First-principles data

With LDA on r2SCAN+rVV10 geometries, we obtain for a free-standing (001) film of 8 cation layers cut from monoclinic (P21/c) Hf0.5Zr0.5O2 (Hf and Zr in alternate planes, with 2 × (O replaced by 2 F) on each face per 27 Å² cell) (remark: not checked against measurements) a surface energy per unit area (mean of both faces, relative to the crystal and free HF and H2O at 0 K) of -1.03 J m-2, an excess energy over the bulk monoclinic (P21/c) polymorph and free HF and H2O molecules at 0 K of -214.0 meV per cation, an E_rel of the parent crystal (reference: bulk monoclinic P21/c) of 0.3 meV per cation, a formation energy of the F-substituted slab from the clean slab and HF with loss of H2O, per O replaced by 2 F (negative if favourable) of -2.442 eV and a magnitude of the vacuum-level step across the film of 0.08 eV.
Calculations on a free-standing (100) film of 8 cation layers cut from anatase (I41/amd) TiO2 (2×1 cell, with 2 NH3 taken up on each face per 72 Å² cell) with PBEsol on r2SCAN+rVV10 geometries (remark: not checked against measurements) yield a surface energy per unit area (mean of both faces, relative to the crystal and free NH3 at 0 K) of 0.37 J m-2 and an energy of adsorption on the initially bare film, per NH3 (negative when energetically favoured) of -0.724 eV.